First-principles data

| Formula | Symmetry | Method | Result | observed |
|---|---|---|---|---|
| La2Ti2O7 | P21 | HSE06 | calculated minimum direct energy gap 4.50 eV | optical gap = 4.0 eV |
| Pb3Na2S4 | C2/m | HSE06 | calculated minimum direct energy gap 2.13 eV; calculated electronic band gap Eg with SOC included 1.78 eV | - |